Calculated properties

formula  symmetry  case  theory  remark  result
gaseous MoF3Cl  -  name: chlorotrifluoromolybdenum  binary-encounter-Bethe (BEB) theory on Hartree-Fock orbitals with an ωB97M-V threshold  not checked against measurements; Hartree-Fock's electronic state may differ from DFT's  electron-impact ionization rate coefficient (Maxwellian electrons, kT = 2 eV) 1.3e-16 m³/s; electron-impact ionization rate coefficient (Maxwellian electrons, kT = 3 eV) 1.1e-15 m³/s; electron-impact ionization rate coefficient (Maxwellian electrons, kT = 5 eV) 7.9e-15 m³/s; electron-impact ionization rate coefficient (Maxwellian electrons, kT = 10 eV) 4.9e-14 m³/s
amorphous InGaZnO4 of low density (5.53 g/cm³)  -  O atom (bonded to 2 In and 1 Zn; to 2 In and 2 Zn without the defect; 2.99 Å from the defect) at an O vacancy (charge +2; the missing O was bonded to 1 In and 2 Ga; nearest metals In at 2.3 Å, Ga at 2.5 Å, Zn at 2.9 Å, Ga at 3.1 Å and Ga at 3.5 Å)  r²SCAN  not checked against measurements; a learned potential made the glass; without the cell's charged background, about 0.2 eV higher per unit of positive charge; with the core hole its sign may differ  initial-state O 1s binding-energy shift (relative to its element's mean in the defect-free film) -0.58 eV; initial-state O 1s binding-energy shift (relative to the same atom without the defect) -0.12 eV
gas-phase dissociation GaMe2(vinyl) → GaMe(vinyl) + CH3  -  -  ωB97M-V//ωB97X-D3(BJ)  not checked against measurements  bond dissociation energy at 0 K 3.27 eV
CF3CO* dissociation into CF3* and CO* on I-precovered Rh(111) (4.0 I/nm²)  -  1.01 nm² cell  harmonic transition-state theory on RPBE//rev-vdW-DF2  -  log10 of the forward rate constant in s⁻¹ (200 °C) -2.8; log10 of the forward rate constant in s⁻¹ (300 °C) 0.1; log10 of the forward rate constant in s⁻¹ (400 °C) 2.1; log10 of the backward rate constant in s⁻¹ (300 °C, per site at unit coverages) -8.0
the gas-phase dissociative electron attachment e⁻ + WHCl5 → WHCl4⁻ + Cl  -  -  ωB97M-V//ωB97X-D3(BJ)  not checked against measurements; far from the other functionals  thermochemical threshold energy at 0 K -1.18 eV
amorphous SiO2 with 4.1 OH per nm²  -  reaction O-H* + Si(nPr)(OMe)3 → O-Si(OMe)3* + C3H8 (first ligand exchange), 1.45 nm² cell  RPBE//r2SCAN+rVV10  not checked against measurements; one patch of a glass that a learned potential made  adsorption energy before reaction (negative if bound) 0.05 eV; reaction energy (from the separated reactants to the separated products) -1.39 eV; reaction energy (from the separated reactants to the separated products, at the best site found) -1.33 eV; reaction energy (from the separated reactants to the adsorbed products, before desorption) -1.11 eV; desorption energy of the gaseous product -0.29 eV
Al at the Ta-terminated Cu(111)/B1-TaN(111) coincidence interface  -  one solute atom per 0.72 nm², matched at 13:9 surface cells, rotated by 13.9°, TaN strained by -2.3% and -2.3%  r²SCAN  not checked against measurements; an idealized interface, with no sites tried inside the TaN; the partner has distorted; the conductor would break within itself first  free-surface segregation energy from a substitutional site in bulk Cu (negative if bound) (solute on the TaN fracture surface) 0.29 eV
a free-standing (001) film of 8 cation layers cut from monoclinic (P21/c) Hf0.5Zr0.5O2  -  Hf and Zr in alternate planes, in-plane lattice relaxed, with areas as cut, bare  r2SCAN+rVV10  not checked against measurements  effective coordination number in cation layer 7 (counted from the face with the higher vacuum level) 6.2; effective coordination number in cation layer 8 (counted from the face with the higher vacuum level) 4.9
the reaction AlH(CH3)2Cl* → AlH(CH3)2* + Cl* on Al-terminated Al3Ta(110)  -  -  rev-vdW-DF2  this method missed its lab check  activation barrier from the adsorbed reactant 0.43 eV
monoclinic HfO2  #14  O-site vacancy, charge -2, spin 1, on the O site with 4 Hf at a mean 2.20 Å, about C1 symmetry  PBEsol on HSE06 geometries  the ground state is unsure  net spin on all the Hf atoms 1.35 electrons; net spin on all the O atoms 0.65 electrons
clean GaN(0001)-2×2 with Ga adatoms  -  band of the O-H stretch of OH bonded to Ga (one mode per cell) at the reacting site after the step H2O(g) → OH* + H* (at an adatom and the nearest rest atom (bare Ga and bare Ga)), 1.0 nm² cell  rev-vdW-DF2  the product may have lower forms  harmonic wavenumber 3627 cm-1
amorphous Si3N4 film surface with NH2 and NH site densities of 4.3 and 4.3 nm⁻², respectively  -  bis(dimethylamino)dimethylsilane adsorbed, 1.16 nm² cell  transition-state theory on r2SCAN+rVV10  not checked against measurements; one patch of a glass that a learned potential made; the slab has a lower form  Arrhenius activation energy of molecular desorption (250 °C) 0.64 eV; log10 of the prefactor of molecular desorption in s⁻¹ (250 °C) 18.2; log10 of the rate constant of molecular desorption in s⁻¹ (150 °C) 10.6; log10 of the rate constant of molecular desorption in s⁻¹ (250 °C) 12.0; log10 of the rate constant of molecular desorption in s⁻¹ (350 °C) 13.0
H-adsorbed bixbyite-phase In2O3(111) (surface density 13.5 H nm⁻², no preadsorbed species)  -  reaction 1/2 H2(g) → H(surface), 1.78 nm² cell  RPBE//r2SCAN+rVV10  not checked against measurements; a rebuilt layer, which a real surface needn't reach; electrons probably enter the slab's conduction band, so it's sensitive to the cell and method  mean reaction energy (from zero up to this coverage) -0.07 eV; mean reaction energy (from 10.1 per nm² up to this coverage) 0.55 eV
clean Mo(110)  -  reaction MoCl5 → MoCl4* + Cl* at a full inhibitor layer of methanesulfonic acid (bound by MeSO3H → CH3SO3* + ½ H2; 5.9 per nm²), less one molecule per cell,, 1.54 nm² cell  optB88-vdW//r2SCAN+rVV10  not checked against measurements; a higher saddle may lie on the way; an unconfirmed saddle; the reference layer relaxed to a lower form  transition-state energy (relative to the separated reactants) -0.45 eV
clean W(110)  -  reaction HfCl4 → HfCl3* + Cl* at a full inhibitor layer of diethyl sulfide (bound by Et2S → C2H5S* + C2H5*; 2.7 per nm²), 1.48 nm² cell, gas at 10 Pa  transition-state theory on optB88-vdW//r2SCAN+rVV10  not checked against measurements; from a constrained structure, not a true saddle; the top may be a constrained point on the way into the layer; with estimated vibrations  Arrhenius activation energy of the reaction from the adsorbed state (250 °C) 0.77 eV; log10 of the rate constant of the reaction from the adsorbed state in s⁻¹ (250 °C) 4.6; log10 of the reverse rate constant in s⁻¹ (250 °C) 4.7; log10 of the forward rate per site in s⁻¹, ignoring the reverse reaction (250 °C) -2.7
TiN(001)/amorphous ZrO2/TiN(001) with an excess of 5.2 O atoms nm⁻²  -  Zr atom (bonded to 7 O at 2.06 to 2.34 Å and 1 N at 2.64 Å; 2.5 Å into the amorphous ZrO2 from the electrode's outer plane) in a stack  PBEsol ΔSCF on r2SCAN geometries  atoms' shifts narrowly missed their lab check; one small model of the interface; the shift's zero is unsure by a few tenths of an eV  core-level Zr 3d binding-energy shift (relative to the mean line 3 to 5.5 Å from the metal in the amorphous ZrO2) -0.17 eV; initial-state part of the Zr 3d shift (relative to the mean line 3 to 5.5 Å from the metal in the amorphous ZrO2) -0.16 eV; final-state (screening) part of the Zr 3d shift (relative to the mean line 3 to 5.5 Å from the metal in the amorphous ZrO2) -0.01 eV
Sm-substituted Pbca ZrO2 (antipolar orthorhombic), Sm/(all cations) = 18.8%, compensating O vacancy site fraction = 4.69%  -  stress-free, one quasi-random Zr26Sm6O61 cell  LDA  not checked against measurements; a more distorted form of the stress-free antipolar phase is lower  shortest edge of the pseudocubic cell 5.091 Å; middle edge of the pseudocubic cell 5.114 Å; longest edge of the pseudocubic cell 5.219 Å
amorphous gallium-zinc oxide (1:2 Ga:Zn)  -  Zn atom (bonded to 4 O; 2.91 Å from the defect) at an O vacancy holding one H (charge -1; as H on metal; the missing O was bonded to 2 Ga and 2 Zn; nearest metals Ga at 1.8 Å, Zn at 2.6 Å, Zn at 2.8 Å, Zn at 3.3 Å and Zn at 3.4 Å)  LAK on r2SCAN geometries  such values missed their lab check; a learned potential made the glass; metals trap two of the electrons, and in HSE06 such forms are almost never as stable as charge +1; includes a lasting rearrangement of the glass  quadrupole coupling C_Q of ⁶⁷Zn 22.7 MHz
180° ferroelectric domain wall lying in the (11-20) plane of wurtzite Al0.667Mg0.167Ti0.167N  -  the armchair inversion boundary, one random arrangement of 240 sites  HSE06 on r2SCAN+rVV10 geometries  not checked against measurements  wall energy 240 mJ/m²; mean barrier for the wall to move one step, held flat 157 mJ/m²
aqueous-phase attack of the OH⁻ ion that cleaves the Si–N bond of Si(OH)3-NH2 (a cluster representing silicon nitride)  -  4 further explicit waters, etchant at 1 mol/L, an alternative to the lowest path found, associative path  DLPNO-CCSD(T)/CBS//B3LYP-D4 plus ωB97M-V/SMD solvation  this method missed its lab check; ωB97M-V's Si-N barriers are far below those from measured etch rates  Gibbs energy barrier at 25 °C (largest rise from the reactants or any minimum reached first) 61.4 kJ/mol
CH2OH* → CH2* + OH* on CoSi2(111)  -  -  non-spin-polarized r2SCAN+rVV10//rev-vdW-DF2 in VASP  the same calculation in rev-vdW-DF2 missed its lab check; these minima needn't be the lowest  forward barrier from the local minimum just before the transition state 0.064 eV; reverse barrier from the local minimum just after the transition state 1.531 eV
(Zn, Si)-codoped w-GaN with Zn on 12.5% and Si on 12.5% of cation sites  -  stress-free, one quasi-random Ga36Zn6Si6N48 cell  r2SCAN+rVV10  -  mean Bader charge of Ga 1.67 e; mean Bader charge of Si 3.14 e; mean Bader charge of Zn 1.12 e; mean Bader charge of N -1.79 e
m-ZrO2  -  complex of Si incorporated on the Zr sublattice and F incorporated on the O sublattice, charge -1, at a 4-fold site of O, C1 symmetry  RPBE at r2SCAN's lattice  -  mean distance from Si to 3 O neighbours (for the defect's Si) 1.783 Å; mean distance from F to 2 Zr neighbours (for the defect's F) 2.217 Å
gas-phase reaction e + ScCl2(SH) → ScCl(SH) + Cl⁺ + 2e  -  -  B2GP-PLYP-D3(BJ)//ωB97X-D3(BJ)  not checked against measurements  thermochemical threshold energy at 0 K 18.15 eV